Crystal; Case; Functional; Remark; Result
InGaZnO4 in the amorphous phase; "O atom (bonded to 1 In and 2 Ga; 3.11 Å from the defect) at interstitial H (charge -1; as H on metal; nearest metals Ga at 1.6 Å, Zn at 2.9 Å, Ga at 3.2 Å, In at 3.2 Å and Ga at 3.3 Å)"; HSE06 on r2SCAN geometries; "such values missed their lab check; a learned potential made the glass; usually not the lowest form at this charge"; ¹⁷O quadrupolar coupling constant C_Q -4.53 MHz
amorphous mixed oxide of indium, gallium and zinc in the atomic proportions 2:3:1; O atom (bonded to 2 In, 1 Ga and 1 Zn at 1.96 to 2.48 Å), defect-free quenched configuration #2; HSE06 on r2SCAN geometries; "such values missed their lab check; a learned potential made the glass"; ¹⁷O quadrupolar coupling constant C_Q 3.75 MHz
amorphous mixed oxide of indium, gallium and zinc in the atomic proportions 1:1:4; "O atom (bonded to 1 In, 1 Ga and 1 Zn; 3.46 Å from the defect) at interstitial H (charge -1; as H on metal; nearest metals In at 1.8 Å, In at 2.0 Å, Zn at 3.0 Å, Zn at 3.0 Å and Zn at 3.2 Å)"; r2SCAN; "such values missed their lab check; a learned potential made the glass; usually not the lowest form at this charge; includes a lasting rearrangement of the glass"; "¹⁷O quadrupolar coupling constant C_Q 4.87 MHz; electric-field-gradient (EFG) asymmetry η 0.64"
amorphous mixed oxide of indium, gallium and zinc in the atomic proportions 3:1:1; O atom (bonded to 3 In at 2.05 to 2.14 Å), defect-free quenched configuration #3; r2SCAN; "such values missed their lab check; a learned potential made the glass"; "¹⁷O quadrupolar coupling constant C_Q 4.78 MHz; electric-field-gradient (EFG) asymmetry η 0.68"
amorphous mixed oxide of indium, gallium and zinc in the atomic proportions 2:1:1; "O atom (bonded to 1 In and 2 Ga; 2.86 Å from the defect) at an O vacancy holding one H (charge +1; as H on metal; the missing O was bonded to 1 Ga and 2 Zn; nearest metals Ga at 1.9 Å, Zn at 2.0 Å, Zn at 2.8 Å, Zn at 3.0 Å and Zn at 3.3 Å)"; r2SCAN; "such values missed their lab check; a learned potential made the glass"; "¹⁷O quadrupolar coupling constant C_Q 5.49 MHz; electric-field-gradient (EFG) asymmetry η 0.17"
amorphous In-Zn oxide (In:Zn = 2:1); O atom (bonded to 2 In and 1 Zn at 1.90 to 2.15 Å), defect-free, quenched sample 2; r2SCAN with semicore states; "such values missed their lab check; a learned potential made the glass"; ¹⁷O quadrupolar coupling constant C_Q 4.81 MHz
amorphous mixed oxide of indium, gallium and zinc in the atomic proportions 5:1:3; "O atom (bonded to 1 In, 1 Ga and 2 Zn; 3.58 Å from the defect) at interstitial H (charge -1; as a hydroxyl; nearest metals In at 2.4 Å, In at 2.6 Å, In at 2.6 Å, Ga at 2.7 Å and In at 3.0 Å)"; HSE06 on r2SCAN geometries; "such values missed their lab check; a learned potential made the glass; the structure isn't a minimum in HSE06; it may ionize in a larger cell; metals trap two of the electrons, and in HSE06 such forms are almost never as stable as charge +1"; ¹⁷O quadrupolar coupling constant C_Q 2.31 MHz
a-In-Zn-O (cation ratio In:Zn = 1:1); "O atom (of a hydroxyl; neighbours In at 2.12 Å (which has 5 O), In at 2.16 Å (5 O), Zn at 2.46 Å (5 O); H at 1.040 Å; 1.04 Å from the defect) at interstitial H (charge +1; as a hydroxyl; nearest metals Zn at 2.4 Å, In at 2.5 Å, Zn at 2.6 Å, In at 2.7 Å and Zn at 2.7 Å)"; LAK on r2SCAN geometries; "such values missed their lab check; a learned potential made the glass; includes a lasting rearrangement of the glass"; "¹⁷O quadrupolar coupling constant C_Q 3.54 MHz; electric-field-gradient (EFG) asymmetry η 0.59"
amorphous Ga2O3; O atom (bonded to 3 Ga at 1.81 to 1.92 Å), defect-free, quenched sample 4; r2SCAN; "such values missed their lab check; a learned potential made the glass"; "¹⁷O quadrupolar coupling constant C_Q 6.00 MHz; electric-field-gradient (EFG) asymmetry η 0.41"
a-In-Ga-O (cation ratio In:Ga = 3:1); "O atom (bonded to 1 In and 2 Ga; 3.34 Å from the defect) at interstitial H (charge -1; as H on metal; nearest metals In at 1.7 Å, Ga at 2.3 Å, In at 3.0 Å, Ga at 3.2 Å and Ga at 3.2 Å)"; LAK on r2SCAN geometries; "such values missed their lab check; a learned potential made the glass; the structure isn't a minimum in HSE06; usually not the lowest form at this charge; includes a lasting rearrangement of the glass"; ¹⁷O quadrupolar coupling constant C_Q 4.50 MHz
amorphous Ga-Zn oxide (Ga:Zn = 1:1); "O atom (bonded to 1 Ga and 3 Zn; 3.55 Å from the defect) at interstitial H (charge -1; as H on metal; nearest metals Zn at 1.7 Å, Zn at 1.9 Å, Zn at 2.3 Å, Zn at 2.8 Å and Zn at 3.0 Å)"; HSE06 on r2SCAN geometries; "such values missed their lab check; a learned potential made the glass; usually not the lowest form at this charge; includes a lasting rearrangement of the glass"; ¹⁷O quadrupolar coupling constant C_Q -3.34 MHz
amorphous mixed oxide of indium, gallium and zinc in the atomic proportions 2:2:1; O atom (bonded to 2 In, 1 Ga and 1 Zn at 1.94 to 2.24 Å) (the highest in coupling of 3 such), defect-free quenched configuration #1; HSE06 on r2SCAN geometries; "such values missed their lab check; a learned potential made the glass"; ¹⁷O quadrupolar coupling constant C_Q 2.88 MHz
amorphous mixed oxide of indium, gallium and zinc in the atomic proportions 1:4:1; "O atom (neighbours Ga at 1.83 Å (which has 5 O), Ga at 1.90 Å (3 O), Ga at 1.92 Å (5 O); 2.64 Å from the defect) at an O vacancy holding one H (charge -1; as H on metal; the missing O was bonded to 1 In and 2 Ga; nearest metals Ga at 1.4 Å, In at 1.9 Å, Ga at 2.1 Å, In at 3.4 Å and Ga at 3.5 Å)"; HSE06 on r2SCAN geometries; "such values missed their lab check; a learned potential made the glass; metals trap two of the electrons, and in HSE06 such forms are almost never as stable as charge +1"; "¹⁷O quadrupolar coupling constant C_Q 5.55 MHz; electric-field-gradient (EFG) asymmetry η 0.31"
amorphous In-Zn oxide (In:Zn = 1:2); "O atom (bonded to 1 In and 3 Zn; 2.72 Å from the defect) at an O vacancy holding one H (charge -1; as H on metal; the missing O was bonded to 4 In; nearest metals In at 1.9 Å, In at 2.2 Å, In at 2.3 Å, In at 2.7 Å and Zn at 2.9 Å)"; r2SCAN; "such values missed their lab check; a learned potential made the glass; it may ionize in a larger cell; metals trap two of the electrons, and in HSE06 such forms are almost never as stable as charge +1"; "¹⁷O quadrupolar coupling constant C_Q 4.14 MHz; electric-field-gradient (EFG) asymmetry η 0.23"
amorphous mixed oxide of indium, gallium and zinc in the atomic proportions 10:1:1; "O atom (bonded to 3 In and 1 Ga; to 2 In and 1 Ga without the defect; 2.49 Å from the defect) at interstitial H (charge -1; as H on metal; nearest metals Zn at 1.8 Å, In at 2.0 Å, In at 2.1 Å, Zn at 3.2 Å and In at 3.3 Å)"; r2SCAN; "such values missed their lab check; a learned potential made the glass; usually not the lowest form at this charge"; "¹⁷O quadrupolar coupling constant C_Q 2.13 MHz; electric-field-gradient (EFG) asymmetry η 0.20"
a-In-Ga-O (cation ratio In:Ga = 1:1); "O atom (bonded to 2 In and 1 Ga; 3.02 Å from the defect) at an O vacancy (charge +2; the missing O was bonded to 1 In and 2 Ga; nearest metals Ga at 1.7 Å, Ga at 1.8 Å, In at 2.1 Å, Ga at 3.0 Å and Ga at 3.2 Å)"; HSE06 on r2SCAN geometries; "such values missed their lab check; a learned potential made the glass"; ¹⁷O quadrupolar coupling constant C_Q 6.26 MHz
amorphous mixed oxide of indium, gallium and zinc in the atomic proportions 4:1:1; "O atom (bonded to 3 In; to 3 In and 1 Zn without the defect; 2.68 Å from the defect) at an O vacancy holding two H (charge 0; as two H on metals; the missing O was bonded to 3 In and 1 Zn; nearest metals In at 2.1 Å, In at 2.1 Å, In at 2.1 Å, In at 3.3 Å and In at 3.8 Å)"; LAK on r2SCAN geometries; "such values missed their lab check; a learned potential made the glass; includes a lasting rearrangement of the glass"; ¹⁷O quadrupolar coupling constant C_Q 5.25 MHz
amorphous mixed oxide of indium, gallium and zinc in the atomic proportions 1:2:1; O atom (bonded to 2 In and 1 Ga at 1.93 to 2.04 Å), defect-free quenched configuration #3; LAK on r2SCAN geometries; "such values missed their lab check; a learned potential made the glass; the sign means little, as η is near 1"; ¹⁷O quadrupolar coupling constant C_Q 5.57 MHz
amorphous mixed oxide of indium, gallium and zinc in the atomic proportions 5:1:6; "O atom (bonded to 2 In and 2 Zn; 3.87 Å from the defect) at interstitial H (charge +1; as a hydroxyl; nearest metals Zn at 2.6 Å, In at 2.7 Å, In at 2.7 Å, In at 2.9 Å and Zn at 2.9 Å)"; r2SCAN; "such values missed their lab check; a learned potential made the glass"; "¹⁷O quadrupolar coupling constant C_Q 2.75 MHz; electric-field-gradient (EFG) asymmetry η 0.28"
a-Ga-Zn-O (cation ratio Ga:Zn = 5:1); "O atom (bonded to 3 Ga and 1 Zn; 2.59 Å from the defect) at an O vacancy holding one H (charge -1; as H on metal; the missing O was bonded to 3 Ga; nearest metals Ga at 1.5 Å, Ga at 1.7 Å, Ga at 2.1 Å, Ga at 3.2 Å and Ga at 3.4 Å)"; r2SCAN; "such values missed their lab check; a learned potential made the glass; metals trap two of the electrons, and in HSE06 such forms are almost never as stable as charge +1"; "¹⁷O quadrupolar coupling constant C_Q 1.38 MHz; electric-field-gradient (EFG) asymmetry η 0.63"
amorphous In-Zn oxide (In:Zn = 1:3); "O atom (bonded to 2 In and 2 Zn; 3.54 Å from the defect) at an O vacancy (charge 0; the missing O was bonded to 2 In and 1 Zn; nearest metals Zn at 1.6 Å, In at 1.9 Å, In at 2.3 Å, Zn at 2.7 Å and Zn at 3.1 Å)"; LAK on r2SCAN geometries; "such values missed their lab check; a learned potential made the glass; it may ionize in a larger cell"; ¹⁷O quadrupolar coupling constant C_Q 3.10 MHz
a-Ga-Zn-O (cation ratio Ga:Zn = 1:5); "O atom (bonded to 4 Zn; 2.64 Å from the defect) at an O vacancy (charge +2; the missing O was bonded to 4 Zn; nearest metals Zn at 2.1 Å, Zn at 2.3 Å, Zn at 2.3 Å, Zn at 2.4 Å and Zn at 2.9 Å)"; r2SCAN; "such values missed their lab check; a learned potential made the glass"; "¹⁷O quadrupolar coupling constant C_Q 3.11 MHz; electric-field-gradient (EFG) asymmetry η 0.74"